Calculated properties

Compound; Case; Theory; Remark; Lower bound on the uptake rate on Ru(0001) relative to that on SiO2 at 150 °C, as log10; Lower bound on the uptake rate on Ru(0001) relative to that on SiO2 at 250 °C, as log10; Upper limit of the common logarithm of the uptake rate on Ru(0001) divided by that on SiO2, 150 °C; Upper limit of the common logarithm of the uptake rate on Ru(0001) divided by that on SiO2, 250 °C
clean Ru(0001) vs. amorphous SiO2 with 4.1 OH/nm²; "initial uptake of (1-ethyl-1,4-cyclohexadiene)(ethylbenzene)ruthenium after the inhibitor butylphosphonic acid (100 Pa; a layer with a one-molecule gap in each cell wherever it stays), under 10 Pa of precursor"; transition-state theory on r²SCAN+rVV10 (no better than guessing on published processes); "this method missed its lab check on sticking probabilities; first steps on ideal surfaces, not a film's selectivity; one patch of a glass that a learned potential made; the limits are for a further step that takes 1 s or no time; the reference surface relaxed to a lower form; the slab has a lower form; this approach missed its lab check on selectivity; uptake on Ru(0001) may be too low; uptake on SiO2 is rough"; -36.1; -28.6; -25.2; -21.1